Crystal  Symmetry  Functional  Mean distance from the Hf site to its 6 nearest neighbours [Å]
HfPd2Se6  C2/m  r2SCAN+rVV10  2.662
hafnium oxide Hf3O5  No. 15  r²SCAN  2.144